| Formula | Symmetry | System | Theory | Remark | Maximum zone-center phonon frequency (no LO-TO splitting) [cm^-1] |
|---|---|---|---|---|---|
| Ba3Sr4O7 | Immm, no. 71 | ε_[001] = -3.6%, uniaxial | DFT (r2SCAN) | without LO-TO splitting | 450 |